## Pb₃Zn₂Pt₆Sb (space group Pm)
PBEsol results
average DOS within approximately ±0.4 eV of the Fermi level: 0.372 states/eV per atom
isotropic shear modulus μ (Hill approximation): 35.46 GPa
Young's modulus (Voigt–Reuss–Hill average): 96.81 GPa
highest phonon frequency at q = 0 for the cell used in the calculation: 208.2 cm⁻¹
excess enthalpy over a mechanical mixture of Cmcm Pt₃ZnSb₂ and Cmcm Pt₃ZnPb₂: -2.743 meV/atom
ν (Hill average): 0.365

## ZnMgLi₂N₂ (space group R3m), V_Zn⁰ center, supercell of 24 atoms
r²SCAN results
average outward displacement of the defect's nearest neighbors: -0.168 Å
maximum atomic displacement in the host lattice: 0.423 Å

## europium stannate (Eu₂Sn₂O₇) (space group Fd-3m), V_Eu⁰ center, supercell of 44 atoms
HSEsol results
M_tot per cell: 39 Bohr magnetons
largest local magnetic moment (spin contribution): 5.968 Bohr magnetons

## GaTaO4 (space group I41md), (100) surface, 9.8 Å film
r²SCAN+D3(BJ)-ATM results
CBM depth below vacuum: 5.32 eV

## Rh₃Cr (space group Pm-3m), Cu_Cr center, sublattice concentration 1/8
HSE06 results
average DOS within approximately ±0.4 eV of the Fermi level: 0.725 states/eV per atom
spin polarisation in the vicinity of the Fermi level: 24.86 %
M_tot per cell: 14.48 Bohr magnetons
largest local magnetic moment (spin contribution): 3.419 Bohr magnetons

## CuZnAs (space group F-43m), Ga substituting for Zn, 1 in 8
r²SCAN results
average DOS within approximately ±0.4 eV of the Fermi level: 0.224 states/eV per atom

## ZrCa₂O₄ (010) surface (space group Pbam), 9.8 Å thick layer
HSEsol results
CBM depth below vacuum: 1.15 eV

## MgRuO4 (space group I41/a)
LAK results
net spin moment: 0.33 μB/atom

## Al₅In₂As₆Sb (space group Cm), Sn_Al center (site 1 of 5), sublattice concentration 1/10
PBEsol results
substitutional energy: 1.35 eV

## RuNi3Al4 (space group P4/mmm), Fe substituting for Ni (next to 8 Al and 6 Ni), 1 in 12
r²SCAN results
unit cell dimension a: 2.950 Å
c-axis length: 11.21 Å
mean distance between the dopant and its 14 nearest neighbours: 2.656 Å
ΔV/V (per-atom volumes): 0.038 %

## cubic gallium(III) phosphide
PBEsol results
calculated largest eigenvalue gap in the neighborhood of the Fermi level: 1.449 eV
calculated E_LUMO − E_HOMO: 1.449 eV
experiment: band gap = 2.3 eV (zincblende, 300 K)

## CoMg (space group Fd-3m), V_Mg⁰ center, supercell of 24 atoms
LDA results
remark: doubtful: the cells may differ in a second way, such as a distortion that only some of them made, so their differences needn't come from the stated change
average DOS within approximately ±0.4 eV of the Fermi level: 1.114 states/eV per atom
spin polarisation in the vicinity of the Fermi level: -43.47 %

## CuPt₂ (010) surface (space group Cmcm), 11.5 Å thick layer
r²SCAN results
average DOS within approximately ±0.2 eV of the Fermi level: 1.339 states/eV per atom

## vanadium digermanide (VGe₂) (space group P6₂22)
PBEsol results
average DOS within approximately ±0.2 eV of the Fermi level: 0.638 states/eV per atom

## Bi₂MnMgS₄Br₂ (110) surface (space group C2/m), 11.1 Å thick layer
r²SCAN+rVV10 results
remark: not the ground state
largest local magnetic moment (spin contribution): 4.500 Bohr magnetons

## Ta2Mo3S5Se5 (space group P1), Sb substituting for Mo (next to 4 S and 2 Se), 1 in 6
r²SCAN+rVV10 results
unit cell dimension a: 3.366 Å
lattice constant b: 6.608 Å
c-axis length: 14.57 Å
mean distance between the dopant and its 6 nearest neighbours: 2.624 Å
ΔV/V (per-atom volumes): 3.389 %

## ZrHf₃S₇Te (space group P3m1), Se_S center (site 4 of 7), sublattice concentration 1/28
r²SCAN+D3(BJ) results
remark: doubtful
c-axis length: 24.13 Å

## ScZrZn2 (space group Fm-3m), (110) surface, 4.7 Å film
r²SCAN results
WF: 3.46 eV

## alpha-zinc orthovanadate, Ti_Zn center (site 2 of 2), sublattice concentration 1/6
DD-r²SCANH results
calculated E_LUMO − E_HOMO: 2.703 eV
M_tot per cell: 2 Bohr magnetons
largest local magnetic moment (spin contribution): 0.772 Bohr magnetons

## SnCd₃Se₄ (space group I-42m), Ga_Sn center, sublattice concentration 1/4
PBEsol results
substitutional energy: -0.23 eV

## Al₃Ni₁₂Hf (space group P4/mmm), Ag_Ni center (site 3 of 5), dopant: Ag, 8.33%
r²SCAN results
average DOS within approximately ±0.4 eV of the Fermi level: 0.554 states/eV per atom
spin polarisation in the vicinity of the Fermi level: -31.97 %
M_tot per cell: 1.597 Bohr magnetons
largest local magnetic moment (spin contribution): 0.368 Bohr magnetons

## rutile hafnia (001) surface (space group P4₂/mnm), 6.4 Å thick layer
HSE06@PBE results
CBM depth below vacuum: 1.85 eV
experiment: HfO2 (phase not stated): electron affinity = 2.5 eV

## In₂ZnPd₃ (110) surface (space group P4/mmm), 11.2 Å thick layer
r²SCAN+SOC results
remark: doubtful: it includes the strain energy of another functional's geometry
surface formation energy: 0.98 J m⁻²

## Cs₅F₄Cl (space group C2/m), Hᵢ⁰ center, supercell of 30 atoms
PBEsol results
remark: doubtful: the moment doesn't fit the electron count, so bands are partly filled on this k-mesh
M_tot per cell: 0.750 Bohr magnetons
largest local magnetic moment (spin contribution): 0.028 Bohr magnetons